Computed values

When a surface Ru atom (bonded to 6 Al and 4 Ru, and to 2 C of the adsorbate; 0.2 Å above the adsorbate-free surface's top heavy atom) beside reacted tricarbonyl(2,3-dimethylbutadiene)ruthenium (split into C8H10O2Ru (on Al and Ru) and CO (on Ru)) on clean RuAl(110) (surface coverage 1.00 nm⁻²) is calculated with RPBE ΔSCF on r2SCAN+rVV10 geometries (remark: its lab check passed, but had no case like this; its calibration, in a metal, may not carry over; other products may be lower), the Ru 3d5/2 core-level binding energy relative to EF (calibrated against one experimental peak) is 279.39 eV.
We ran r2SCAN ΔSCF on r2SCAN+rVV10 geometries on a surface Ru atom (bonded to H and 9 Ru, and to C of the adsorbate; level with the adsorbate-free surface's top heavy atom) beside reacted tricarbonyl(2,3-dimethylbutadiene)ruthenium (split into C8H10O2Ru (on Ru) and CO (on Ru)) on adsorbate-free Ru (0001) facet (surface coverage 0.99 nm⁻²) (remark: its lab check passed, but had no case like this; other products may be lower) and found that its Ru 3d5/2 core-level binding energy relative to EF (calibrated against one experimental peak) is 279.77 eV, its Ru 3d5/2 binding energy shift relative to the substrate peak is -0.22 eV, its Ru 3d5/2 CLS in the initial-state approximation, relative to the substrate peak is -0.19 eV and its core-hole screening contribution to the Ru 3d5/2 BE shift relative to the substrate signal is -0.03 eV.